Formula & Space group & System & Method & Remark & Electron effective mass [m₀] \\
\hline
monoclinic In₅BP₆ & Cm, #8 & - & DFT (r2SCAN) & - & 0.10 \\
trigonal MgCdZnO₃ & P3m1, #156 & uniaxial strain ∥ [1-100]: -1.5% & DFT (PBE) & - & 0.19 \\
demicheleite-(Br) (bismuth sulfide bromide) & - & (010) biaxial strain, ε = +2% & r2SCAN+D4 & - & 0.42 \\
LiCaP & P-62m & +1% biaxial strain in the (0001) plane & DFT-LDA & - & 0.35 \\
orthorhombic CrO₃ (chromium(VI) oxide) & Ama2, #40 & uniaxial [100] strain of +3%, laterally clamped & PBE+D3(BJ) & doubtful & 5.09 \\
Sc3Al2N5 & Immm & +3% shear strain between [100] and [001] & DFT-LDA & - & 0.34 \\
rhombohedral SrAl₂ZrO₆ & R32, #155 & - & DFT (PBE) & - & 1.82 \\
hexagonal PbZnS₂ & P6₃mc, #186 & - & r2SCAN+rVV10 & - & 0.33 \\
trigonal Ga₆Al₂TeSe₇ & P3m1, #156 & under 2 GPa & PBE+D3(BJ) & - & 0.33 \\
tetragonal ordered Ba₀.₅Sr₀.₅F₂ & P4/mmm, #123 & - & DFT (PBE) & - & 0.54 \\
monoclinic ordered GaP₀.₄As₀.₆ & Cm, #8 & uniaxial strain ∥ [100]: +3% & DFT (PBEsol) & - & 0.05 \\
rhombohedral ordered AlP₀.₇₅As₀.₂₅ & R3m, #160 & +1.5% shear, axes [0001] and [11-20] & DFT (PBE) & doubtful & 0.33 \\